Relaxed structures from a DFT study of interstitial H at the 90° Shockley partial in Si (Fd-3m)

They can include metastable forms and reference structures, such as a clean host or a free molecule. Learned potentials proposed many of the starting structures, and made any amorphous part.

The defect in the dipole's cell (HSi576, charge -1), relaxed in r2SCAN:
577
Lattice="18.8433 -18.9121 -0.0004 21.0148 18.9121 -0.0003 0 0 15.3992" pbc="T T T"
Si 16.471 -12.986 0.031
Si 23.093 -12.988 0.042
Si 18.682 -12.204 0.031
Si 25.263 -12.148 0.039
Si 11.955 -9.821 0.021
Si 7.474 -6.664 0.042
Si 9.703 -5.793 0.04
Si 31.76 -2.763 0.037
Si 30.87 3.484 0.032
Si 30.792 5.861 0.022
Si 33.006 6.708 0.031
Si 26.264 9.034 0.001
Si 28.499 9.848 0.024
Si 15.165 12.185 0.018
Si 21.755 12.207 0.026
Si 17.344 13.007 0.021
Si 23.972 12.99 0.038
Si 21.019 -16.152 0.084
Si 16.578 -15.344 0.062
Si 9.691 -3.376 0.062
Si 5.069 -2.752 0.095
Si 31.574 -0.381 0.144
Si 38.009 -0.385 0.124
Si 35.778 0.421 0.143
Si 35.387 2.77 0.064
Si 8.65 2.9 0.126
Si 4.35 3.57 0.092
Si 17.251 15.36 0.059
Si 23.874 15.352 0.074
Si 19.431 16.162 0.066
Si 4.748 -0.395 0.243
Si 2.495 0.402 0.164
Si 9.09 0.62 0.527
Si 11.355 0.632 1.428
Si 15.729 -0.394 1.7
Si 13.14 -3.474 1.825
Si 19.873 -3.547 1.85
Si 15.437 -2.741 1.827
Si 22.325 -0.394 1.813
Si 17.986 0.397 1.772
Si 24.558 0.39 1.811
Si 18.282 2.746 1.827
Si 24.993 2.72 1.841
Si 11.776 2.914 1.787
Si 27.334 3.407 1.835
Si 20.522 3.546 1.845
Si 13.99 3.602 1.809
Si 14.054 5.942 1.848
Si 15.301 -9.834 1.923
Si 21.946 -9.849 1.923
Si 28.522 -9.787 1.875
Si 17.529 -9.054 1.917
Si 10.818 -9.029 1.949
Si 24.14 -9.042 1.92
Si 30.73 -6.763 1.875
Si 17.55 -6.693 1.882
Si 24.153 -6.701 1.891
Si 13.081 -5.855 1.877
Si 19.779 -5.906 1.881
Si 26.359 -5.928 1.881
Si 32.901 -5.925 1.926
Si 26.406 -3.593 1.87
Si 28.617 -2.885 1.9
Si 22.103 -2.75 1.853
Si 27.364 5.808 1.877
Si 20.634 5.906 1.875
Si 29.614 6.62 1.939
Si 16.259 6.714 1.869
Si 22.871 6.689 1.886
Si 9.69 6.808 1.865
Si 29.614 9.024 1.948
Si 16.278 9.06 1.902
Si 22.902 9.053 1.916
Si 11.904 9.83 1.871
Si 25.136 9.832 1.927
Si 18.478 9.858 1.912
Si 18.44 12.212 1.944
Si 17.709 -16.143 1.998
Si 19.903 -15.352 2.002
Si 13.117 -13.006 1.964
Si 19.794 -12.996 1.963
Si 15.338 -12.202 1.954
Si 21.99 -12.202 1.962
Si 10.824 -6.625 1.954
Si 6.319 -5.894 1.972
Si 32.828 -3.581 1.954
Si 6.245 -3.52 2.008
Si 8.464 -2.652 2.023
Si 34.986 -2.743 1.979
Si 32.008 2.687 1.991
Si 5.446 2.768 2.028
Si 34.218 3.538 1.99
Si 7.572 3.664 2.038
Si 7.513 5.997 1.97
Si 25.109 12.205 1.958
Si 20.641 13.001 1.955
Si 20.539 15.357 1.99
Si 22.737 16.147 2.004
Si 29.097 -0.612 2.089
Si 1.43 -0.402 2.083
Si 34.691 -0.385 2.059
Si 39.044 0.41 2.064
Si 32.433 0.344 2.176
Si 5.811 0.42 2.195
Si 8.089 -0.313 2.385
Si 12.369 -0.303 3.423
Si 14.659 0.409 3.601
Si 12.018 -2.646 3.741
Si 19.037 -0.401 3.716
Si 25.565 -0.41 3.742
Si 27.771 0.344 3.712
Si 21.277 0.406 3.742
Si 14.996 2.753 3.726
Si 10.777 3.764 3.737
Si 18.637 -9.847 3.847
Si 25.221 -9.832 3.848
Si 14.166 -9.055 3.843
Si 20.849 -9.056 3.844
Si 27.416 -9.058 3.807
Si 14.189 -6.673 3.808
Si 20.868 -6.699 3.811
Si 27.41 -6.743 3.803
Si 29.63 -6.079 3.81
Si 16.441 -5.907 3.802
Si 23.079 -5.9 3.81
Si 29.622 -3.787 3.803
Si 16.533 -3.543 3.762
Si 23.162 -3.547 3.786
Si 18.789 -2.755 3.771
Si 25.375 -2.763 3.786
Si 28.362 2.647 3.817
Si 21.608 2.753 3.767
Si 17.219 3.543 3.754
Si 23.882 3.532 3.771
Si 17.325 5.901 3.789
Si 23.98 5.896 3.806
Si 10.784 6.07 3.778
Si 26.242 6.644 3.808
Si 19.542 6.698 3.803
Si 13.002 6.751 3.776
Si 26.263 9.032 3.844
Si 13.001 9.073 3.795
Si 19.572 9.058 3.832
Si 21.79 9.844 3.844
Si 15.192 9.866 3.823
Si 21.015 -16.157 3.936
Si 16.57 -15.351 3.917
Si 16.466 -12.992 3.884
Si 23.087 -12.997 3.893
Si 18.678 -12.206 3.883
Si 25.257 -12.163 3.89
Si 11.928 -9.861 3.872
Si 7.474 -6.665 3.892
Si 9.703 -5.793 3.89
Si 9.693 -3.376 3.912
Si 5.069 -2.754 3.945
Si 31.725 -2.841 3.882
Si 31.101 -0.573 3.949
Si 35.378 2.758 3.922
Si 30.72 3.356 3.883
Si 4.346 3.563 3.943
Si 30.715 5.775 3.875
Si 32.949 6.65 3.881
Si 28.498 9.847 3.873
Si 15.151 12.208 3.851
Si 21.755 12.205 3.875
Si 17.336 13.012 3.868
Si 23.972 12.989 3.886
Si 17.234 15.364 3.903
Si 23.875 15.35 3.923
Si 19.417 16.16 3.916
Si 37.953 -0.393 3.982
Si 2.492 0.397 4.019
Si 35.699 0.401 4.007
Si 8.652 2.9 3.975
Si 4.747 -0.396 4.096
Si 9.095 0.621 4.375
Si 11.359 0.633 5.277
Si 28.95 -0.578 5.463
Si 15.724 -0.394 5.557
Si 17.979 0.398 5.635
Si 11.779 2.915 5.636
Si 28.522 -9.797 5.727
Si 30.737 -6.796 5.731
Si 17.547 -6.699 5.732
Si 24.149 -6.704 5.738
Si 13.078 -5.858 5.728
Si 19.777 -5.907 5.732
Si 26.35 -5.935 5.723
Si 26.407 -3.602 5.706
Si 13.138 -3.476 5.676
Si 19.873 -3.548 5.702
Si 28.607 -2.884 5.684
Si 15.434 -2.742 5.68
Si 22.103 -2.744 5.708
Si 22.326 -0.389 5.678
Si 24.556 0.408 5.674
Si 18.282 2.747 5.679
Si 24.949 2.746 5.715
Si 20.523 3.547 5.697
Si 27.252 3.49 5.73
Si 13.993 3.603 5.659
Si 14.055 5.943 5.697
Si 20.634 5.906 5.725
Si 16.26 6.716 5.714
Si 22.871 6.689 5.736
Si 9.69 6.8 5.717
Si 16.277 9.063 5.742
Si 11.908 9.805 5.728
Si 17.706 -16.148 5.847
Si 13.088 -13.038 5.809
Si 19.792 -12.999 5.812
Si 15.315 -12.221 5.801
Si 21.987 -12.204 5.811
Si 21.943 -9.851 5.773
Si 15.29 -9.849 5.772
Si 17.52 -9.062 5.766
Si 10.813 -9.034 5.798
Si 24.137 -9.045 5.769
Si 10.823 -6.628 5.803
Si 6.319 -5.894 5.821
Si 32.898 -5.936 5.78
Si 32.823 -3.593 5.809
Si 34.972 -2.741 5.827
Si 31.939 2.627 5.819
Si 34.165 3.499 5.828
Si 27.332 5.862 5.755
Si 7.513 5.992 5.82
Si 29.598 6.615 5.795
Si 29.61 9.021 5.799
Si 22.902 9.053 5.765
Si 25.137 9.83 5.774
Si 18.478 9.857 5.759
Si 18.437 12.212 5.789
Si 25.11 12.203 5.805
Si 20.639 12.998 5.803
Si 20.534 15.355 5.835
Si 19.901 -15.355 5.852
Si 6.247 -3.521 5.857
Si 8.465 -2.652 5.871
Si 1.416 -0.407 5.931
Si 34.551 -0.399 5.911
Si 32.191 0.246 5.928
Si 39.02 0.402 5.907
Si 5.448 2.765 5.877
Si 7.573 3.661 5.888
Si 22.734 16.143 5.853
Si 5.819 0.419 6.042
Si 8.095 -0.313 6.232
Si 12.365 -0.302 7.275
Si 27.931 0.303 7.403
Si 14.654 0.411 7.455
Si 27.417 -6.735 7.645
Si 29.634 -6.053 7.639
Si 29.628 -3.752 7.608
Si 16.534 -3.543 7.612
Si 23.179 -3.538 7.632
Si 18.791 -2.753 7.623
Si 25.396 -2.748 7.62
Si 12.017 -2.646 7.591
Si 19.044 -0.4 7.575
Si 25.666 -0.397 7.552
Si 21.289 0.409 7.607
Si 28.375 2.638 7.635
Si 14.997 2.756 7.578
Si 21.597 2.758 7.63
Si 17.221 3.547 7.607
Si 23.86 3.546 7.644
Si 10.777 3.761 7.588
Si 17.324 5.906 7.639
Si 10.784 6.066 7.63
Si 13.003 6.743 7.631
Si 16.459 -12.996 7.729
Si 23.091 -12.994 7.741
Si 18.673 -12.208 7.729
Si 25.26 -12.159 7.739
Si 11.928 -9.861 7.72
Si 18.636 -9.848 7.695
Si 25.226 -9.827 7.696
Si 14.165 -9.055 7.692
Si 20.849 -9.054 7.692
Si 27.421 -9.052 7.655
Si 7.474 -6.664 7.742
Si 14.19 -6.674 7.657
Si 20.873 -6.696 7.66
Si 16.442 -5.906 7.651
Si 23.085 -5.893 7.658
Si 9.702 -5.793 7.739
Si 30.723 3.354 7.726
Si 30.718 5.774 7.726
Si 23.969 5.907 7.668
Si 19.544 6.698 7.655
Si 26.224 6.674 7.682
Si 32.948 6.651 7.729
Si 13.004 9.061 7.653
Si 19.572 9.056 7.681
Si 26.255 9.051 7.706
Si 21.792 9.84 7.696
Si 28.496 9.849 7.723
Si 15.196 9.853 7.671
Si 15.158 12.19 7.696
Si 21.756 12.202 7.723
Si 17.337 13.009 7.716
Si 23.974 12.981 7.737
Si 17.234 15.362 7.744
Si 21.022 -16.156 7.781
Si 16.557 -15.357 7.759
Si 9.691 -3.376 7.762
Si 31.753 -2.87 7.768
Si 5.07 -2.755 7.792
Si 37.925 -0.397 7.822
Si 35.647 0.388 7.83
Si 35.359 2.749 7.756
Si 8.651 2.899 7.826
Si 4.351 3.566 7.791
Si 23.876 15.344 7.77
Si 19.416 16.159 7.761
Si 4.754 -0.398 7.937
Si 2.504 0.399 7.853
Si 31.257 -0.59 8.044
Si 9.092 0.62 8.226
Si 11.355 0.633 9.129
Si 29.051 -0.613 9.198
Si 15.723 -0.394 9.408
Si 26.429 -3.586 9.541
Si 13.137 -3.475 9.525
Si 28.646 -2.899 9.522
Si 15.433 -2.741 9.529
Si 22.384 -0.388 9.521
Si 17.978 0.4 9.487
Si 24.644 0.4 9.503
Si 18.281 2.749 9.534
Si 11.777 2.914 9.488
Si 13.99 3.604 9.511
Si 15.325 -12.212 9.648
Si 15.295 -9.842 9.62
Si 21.95 -9.845 9.621
Si 28.522 -9.794 9.576
Si 17.526 -9.057 9.615
Si 10.814 -9.031 9.646
Si 24.144 -9.037 9.616
Si 30.734 -6.778 9.572
Si 17.552 -6.694 9.581
Si 24.161 -6.694 9.585
Si 32.915 -5.973 9.633
Si 13.078 -5.856 9.576
Si 19.783 -5.903 9.581
Si 26.366 -5.924 9.567
Si 19.883 -3.543 9.55
Si 22.117 -2.739 9.553
Si 24.971 2.743 9.562
Si 20.523 3.548 9.56
Si 27.275 3.476 9.566
Si 14.054 5.943 9.553
Si 20.633 5.908 9.582
Si 27.342 5.853 9.6
Si 29.602 6.621 9.643
Si 16.258 6.717 9.567
Si 22.871 6.689 9.601
Si 9.691 6.803 9.567
Si 29.611 9.025 9.647
Si 16.277 9.064 9.596
Si 22.901 9.053 9.623
Si 11.905 9.818 9.574
Si 25.137 9.828 9.641
Si 18.479 9.856 9.608
Si 18.44 12.209 9.635
Si 20.642 12.997 9.65
Si 17.714 -16.144 9.683
Si 19.907 -15.35 9.695
Si 13.099 -13.021 9.656
Si 19.797 -12.994 9.657
Si 21.992 -12.199 9.658
Si 10.823 -6.626 9.652
Si 6.318 -5.894 9.672
Si 32.858 -3.645 9.669
Si 6.245 -3.521 9.706
Si 34.991 -2.759 9.684
Si 8.464 -2.652 9.721
Si 39.051 0.409 9.718
Si 31.968 2.654 9.675
Si 5.447 2.766 9.727
Si 34.191 3.519 9.674
Si 7.573 3.663 9.738
Si 7.513 5.994 9.67
Si 25.109 12.202 9.664
Si 20.539 15.353 9.679
Si 22.738 16.143 9.697
Si 1.435 -0.405 9.759
Si 34.622 -0.409 9.799
Si 32.324 0.302 9.918
Si 5.815 0.419 9.89
Si 8.091 -0.313 10.083
Si 12.362 -0.303 11.124
Si 28.093 0.309 11.242
Si 14.65 0.409 11.304
Si 12.015 -2.647 11.441
Si 19.059 -0.399 11.416
Si 25.776 -0.404 11.383
Si 21.313 0.403 11.441
Si 14.992 2.753 11.428
Si 10.776 3.764 11.438
Si 18.645 -9.838 11.544
Si 25.23 -9.822 11.545
Si 14.172 -9.047 11.54
Si 20.858 -9.046 11.541
Si 27.425 -9.042 11.504
Si 14.193 -6.667 11.505
Si 20.883 -6.689 11.508
Si 27.426 -6.723 11.495
Si 29.644 -6.038 11.491
Si 16.445 -5.902 11.499
Si 23.097 -5.886 11.506
Si 29.652 -3.732 11.473
Si 16.536 -3.539 11.459
Si 23.195 -3.53 11.476
Si 18.794 -2.752 11.467
Si 25.42 -2.743 11.46
Si 28.428 2.652 11.47
Si 21.618 2.752 11.484
Si 17.214 3.548 11.457
Si 23.896 3.526 11.507
Si 17.321 5.906 11.49
Si 23.984 5.891 11.523
Si 10.783 6.07 11.481
Si 26.249 6.634 11.549
Si 19.539 6.701 11.506
Si 12.999 6.756 11.482
Si 12.999 9.079 11.505
Si 19.571 9.06 11.533
Si 21.789 9.846 11.548
Si 15.197 9.852 11.529
Si 21.018 -16.154 11.63
Si 16.587 -15.34 11.603
Si 16.476 -12.982 11.575
Si 23.091 -12.992 11.59
Si 18.688 -12.197 11.577
Si 25.261 -12.155 11.588
Si 11.935 -9.848 11.568
Si 7.473 -6.663 11.591
Si 9.702 -5.792 11.589
Si 9.69 -3.376 11.611
Si 31.803 -2.901 11.616
Si 5.069 -2.753 11.642
Si 38.017 -0.39 11.647
Si 35.791 0.419 11.643
Si 35.398 2.769 11.597
Si 30.76 3.392 11.577
Si 4.349 3.567 11.64
Si 30.734 5.801 11.575
Si 32.965 6.668 11.578
Si 26.266 9.026 11.565
Si 28.498 9.849 11.574
Si 15.165 12.187 11.563
Si 21.755 12.206 11.574
Si 17.347 13 11.566
Si 23.971 12.99 11.588
Si 17.254 15.349 11.598
Si 23.874 15.351 11.621
Si 19.432 16.157 11.609
Si 2.497 0.4 11.701
Si 8.651 2.901 11.676
Si 4.749 -0.395 11.787
Si 31.405 -0.617 11.947
Si 9.089 0.621 12.077
Si 11.353 0.632 12.979
Si 29.224 -0.611 13.061
Si 15.724 -0.394 13.251
Si 17.98 0.4 13.324
Si 24.68 0.374 13.329
Si 11.775 2.913 13.337
Si 28.523 -9.784 13.428
Si 17.557 -6.687 13.428
Si 24.168 -6.687 13.435
Si 30.731 -6.75 13.438
Si 13.081 -5.854 13.425
Si 19.787 -5.901 13.427
Si 26.376 -5.908 13.417
Si 26.433 -3.566 13.394
Si 13.139 -3.474 13.374
Si 19.885 -3.542 13.394
Si 28.655 -2.866 13.383
Si 15.436 -2.74 13.377
Si 22.12 -2.746 13.397
Si 22.405 -0.396 13.352
Si 18.28 2.748 13.378
Si 25.019 2.714 13.429
Si 20.52 3.548 13.4
Si 13.988 3.603 13.36
Si 14.053 5.943 13.399
Si 20.632 5.908 13.427
Si 16.258 6.714 13.419
Si 22.87 6.69 13.443
Si 9.691 6.81 13.417
Si 11.902 9.84 13.431
Si 17.714 -16.14 13.54
Si 19.908 -15.348 13.548
Si 13.13 -12.988 13.503
Si 19.798 -12.992 13.509
Si 15.349 -12.192 13.496
Si 21.994 -12.196 13.509
Si 15.307 -9.826 13.469
Si 21.953 -9.841 13.471
Si 10.82 -9.026 13.497
Si 17.535 -9.048 13.463
Si 24.149 -9.031 13.466
Si 10.824 -6.623 13.501
Si 32.919 -5.957 13.498
Si 6.318 -5.893 13.522
Si 32.862 -3.624 13.55
Si 35.01 -2.762 13.528
Si 32.041 2.709 13.501
Si 27.36 3.382 13.462
Si 34.244 3.559 13.516
Si 27.376 5.793 13.474
Si 7.514 5.998 13.52
Si 29.618 6.627 13.498
Si 29.614 9.029 13.496
Si 16.279 9.059 13.451
Si 22.902 9.054 13.469
Si 25.136 9.832 13.483
Si 18.478 9.857 13.462
Si 18.442 12.21 13.492
Si 25.108 12.206 13.509
Si 20.642 13 13.503
Si 20.542 15.357 13.535
Si 6.244 -3.52 13.557
Si 8.463 -2.652 13.572
Si 1.439 -0.4 13.621
Si 34.813 -0.395 13.587
Si 32.621 0.395 13.637
Si 39.057 0.413 13.589
Si 5.446 2.769 13.577
Si 7.572 3.666 13.588
Si 22.74 16.148 13.551
Si 5.81 0.42 13.742
Si 8.087 -0.313 13.933
Si 12.364 -0.304 14.973
Si 14.654 0.409 15.151
Si 16.452 -5.896 15.349
Si 23.14 -3.587 15.331
Si 16.541 -3.535 15.308
Si 18.799 -2.75 15.314
Si 25.349 -2.843 15.329
Si 12.017 -2.647 15.291
Si 25.539 -0.528 15.303
Si 19.057 -0.398 15.251
H 27.01 -0.238 15.34
Si 29.316 0.314 15.296
Si 21.308 0.405 15.268
Si 14.994 2.753 15.276
Si 21.611 2.754 15.319
Si 17.216 3.545 15.305
Si 23.883 3.529 15.331
Si 10.775 3.764 15.287
Si 17.323 5.903 15.34
Si 10.782 6.069 15.329
Si 12.999 6.751 15.328
Si 13.001 9.073 15.349
Si 18.636 -9.848 15.395
Si 25.233 -9.813 15.397
Si 20.847 -9.062 15.392
Si 14.187 -9.03 15.391
Si 27.429 -9.026 15.355
Si 14.201 -6.656 15.355
Si 20.861 -6.711 15.359
Si 27.431 -6.701 15.35
Si 29.643 -5.98 15.356
Si 23.07 -5.926 15.358
Si 29.635 -3.658 15.355
Si 28.651 2.63 15.361
Si 23.982 5.893 15.36
Si 26.243 6.646 15.373
Si 19.54 6.7 15.354
Si 19.571 9.058 15.384
Si 21.789 9.846 15.395
Si 15.197 9.85 15.38
